Computed values

monoclinic Ba2Pd(AsO4)2 (space group C2/m, no. 12), wavelength: 193, thickness: 2000, diameter: 50, bias: 3, gap: HSE06, bands: semilocal; AMSET (on r²SCAN's bands); μ_n (photodiode): 1.7 cm2/V·s; hole mobility in the photodiode: 0.6 cm2/V·s
Ca2CdSb2 (space group Pnma); AMSET (on r²SCAN's bands); μ_n (photodiode): 60.3 cm2/V·s; hole mobility in the photodiode: 99.0 cm2/V·s
cubic La3Al5O12 (space group Ia-3d, no. 230), wavelength: 165, thickness: 2000, diameter: 80, bias: 5, gap: HSE06, bands: semilocal; AMSET (on r²SCAN's bands); μ_n (photodiode): 19.9 cm2/V·s; hole mobility in the photodiode: 7.9 cm2/V·s
rock-salt BaO (space group Fm-3m); AMSET (on r²SCAN's bands); μ_n (photodiode): 28.6 cm2/V·s; hole mobility in the photodiode: 8.1 cm2/V·s
orthorhombic ZnGeN2 (space group Pna21), wavelength: 355, thickness: 2000, diameter: 50, bias: 3, gap: HSE06, bands: semilocal, shift: 0.12; AMSET (on r²SCAN's bands) (remark: with an input set by hand); μ_n (photodiode): 951.6 cm2/V·s; hole mobility in the photodiode: 50.6 cm2/V·s
defect chalcopyrite cadmium indium telluride; AMSET (on r²SCAN's bands); μ_n (photodiode): 426.8 cm2/V·s; hole mobility in the photodiode: 71.2 cm2/V·s
CaBiSe2Br (space group C2/m), wavelength: 355, thickness: 2000, diameter: 80, bias: 5, gap: HSE06, bands: semilocal, electron mobility: 30; a device simulation on DFT inputs (remark: with an input set by hand); μ_n (photodiode): 30.0 cm2/V·s
Cd4TeS3 (space group I-42m), wavelength: 608, thickness: 2500, diameter: 30, bias: 5, gap: HSE06, bands: semilocal; AMSET (on r²SCAN's bands); μ_n (photodiode): 353.7 cm2/V·s; hole mobility in the photodiode: 21.0 cm2/V·s
orthorhombic RaPtS2 (space group Cmcm, no. 63); AMSET (on r²SCAN+U's bands); μ_n (photodiode): 9.3 cm2/V·s; hole mobility in the photodiode: 4.1 cm2/V·s
tetragonal AgIn5Te8 (space group P-42m, no. 111); AMSET (on r²SCAN's bands); μ_n (photodiode): 581.1 cm2/V·s; hole mobility in the photodiode: 78.1 cm2/V·s
ScGaO3 (space group C2/m), wavelength: 193, thickness: 2000, diameter: 50, bias: 3, gap: HSE06, bands: semilocal, electron mobility: 60; a device simulation on DFT inputs (remark: with an input set by hand); μ_n (photodiode): 60.0 cm2/V·s
cubic lanthanum gallium garnet (space group Ia-3d, no. 230); AMSET (on r²SCAN's bands); μ_n (photodiode): 122.3 cm2/V·s; hole mobility in the photodiode: 4.3 cm2/V·s